Simulation summary

zinc-blende InSb (F4̄3m), Te at the Sb position by r2SCAN+rVV10 with HSE06 band edges + a hydrogenic model with r2SCAN's band mass (remark: an unsure finite-size correction; spin-orbit coupling matters here, and is left out; this method missed its lab check) => charge-state transition level (0/+1) referenced to the VBM 0.36 eV, charge-state transition level (0/+1) under the CBM 0.00 eV [experiment: InSb (F-43m): defect level below the conduction band = 0.6 meV, or 0.0006 eV (for Te, donor, Sb site), defect level below the conduction band = 0.6 meV (for Te, shallow donor)]
zinc-blende BN, C at the N position, most favourable atomic arrangement for each defect charge by HSE06 (remark: not checked against measurements) => charge-state transition level (0/+1) referenced to the VBM 0.27 eV, pressure coefficient of the energy separation from the VBM up to the (+1/0) level -7 meV/GPa, pressure coefficient of the depth of the (+1/0) charge transition level below the conduction band edge 10 meV/GPa
HfZrO₄ (Cmmm), Au at the Zr position by r2SCAN with HSE06 band edges (remark: spin-orbit coupling matters here, and is left out; less sure for a partly filled d or f shell; a charge may not be stable; the host's gap may be too narrow) => charge-state transition level (0/+1) referenced to the VBM 1.80 eV, charge-state transition level (0/+1) under the CBM 3.49 eV, charge-state transition level (-1/0) referenced to the VBM 1.88 eV, charge-state transition level (-1/0) under the CBM 3.42 eV
2H-MoS₂ (P6₃/mmc), Cl at the S position by DD-RSH-CAM (remark: a charge may not be stable; this method missed its lab check) => charge-state transition level (-1/0) referenced to the VBM 1.40 eV, charge-state transition level (-1/0) under the CBM 0.06 eV
Ge on Sn's site in free-standing monolayer 1T-SnSe2 by HSE06 (remark: depends on the cell's size; such values missed their lab check) => charge-state transition level (-1/0) referenced to the VBM 1.66 eV, charge-state transition level (-1/0) under the CBM -0.14 eV, charge-state transition energy E(0/-1) on the absolute vacuum scale -4.92 eV
diamond cubic Si, Ge–vacancy pair, most favourable atomic arrangement for each defect charge by HSE06 (remark: the spin is unsure) => charge-state transition level (-1/0) referenced to the VBM 0.83 eV, pressure coefficient of the energy separation from the VBM up to the (0/-1) level 12 meV/GPa, pressure coefficient of the depth of the (0/-1) charge transition level below the conduction band edge -29 meV/GPa
an adatom of Co on free-standing monolayer 2H-WSe2 by r2SCAN+rVV10 with spin–orbit coupling (remark: such values missed their lab check) => charge-state transition level (0/+1) referenced to the VBM 0.50 eV, charge-state transition level (0/+1) under the CBM 0.91 eV, charge-state transition energy E(+1/0) on the absolute vacuum scale -4.59 eV, charge-state transition level (-1/0) referenced to the VBM 1.42 eV, charge-state transition level (-1/0) under the CBM 0.00 eV, charge-state transition energy E(0/-1) on the absolute vacuum scale -3.67 eV
InAl₇N₈ (Cm), Sb at the Al position, ordered compound, not a random alloy, Wyckoff site 2a, 4 × N at d_avg = 1.91 Å by DD-RSH-CAM (remark: a charge may not be stable) => charge-state transition level (-2/-1) referenced to the VBM 5.11 eV, charge-state transition level (-2/-1) under the CBM 0.11 eV
monolayer penta-PdS₂ (free-standing) containing N_S by rev-vdW-DF2 (remark: such values missed their lab check) => charge-state transition level (0/+1) referenced to the VBM -0.09 eV, charge-state transition level (0/+1) under the CBM 1.39 eV, charge-state transition energy E(+1/0) on the absolute vacuum scale -5.87 eV, charge-state transition level (-1/0) referenced to the VBM 1.41 eV, charge-state transition level (-1/0) under the CBM -0.11 eV, charge-state transition energy E(0/-1) on the absolute vacuum scale -4.37 eV
zinc-blende BP (F-43m), interstitial F by DD-RSH-CAM (remark: a lower state may be missing; this method missed its lab check) => charge-state transition level (0/+1) referenced to the VBM 1.14 eV, charge-state transition level (0/+1) under the CBM 0.81 eV, charge-state transition level (-1/0) referenced to the VBM 1.67 eV, charge-state transition level (-1/0) under the CBM 0.28 eV
rhombohedral AlF₃, C interstitial by G0W0 from r2SCAN + r2SCAN relaxation energies (remark: a lower state may be missing; the guest may have taken a host atom's site; an unsure finite-size correction; the host's gap may be too narrow; not converged with the cell's size; not checked against measurements) => charge-state transition level (+2/+4) referenced to the VBM 3.98 eV
O_i in amorphous InGaZnO₄, at a site where it rests at charge 0 as a peroxide ion, with O bonded to Ga at 1.95 Å, In at 2.29 Å, and O bonded to Ga at 1.90 Å, Zn at 1.97 Å by HSE06 (remark: a learned potential made the glass; not checked against measurements, and a related check on crystals missed; one site in one model) => charge-state transition level (-2/0) referenced to the VBM 1.64 eV